Computed values

formula & symmetry & case & method & calculated largest gap near E$_{F}$ [eV] & calculated energy gap between occupied and unoccupied states [eV] \\
\hline
Ga$_{2}$AlAs$_{3}$ & Imm2 & silicon dopant on an arsenic site (SiAs) (next to 2 Al and 2 Ga), 6.67% Si-doped & RPBE & 0.738 & 0.000 \\